Computed values

formula; symmetry; lab value; theory; formation energy [eV/atom]
KInS₂; C2/c; -; r2SCAN0; -1.2
RuO2; P42/mnm; formation enthalpy -72.8 kcal/mol (298 K); r²SCAN; -1.2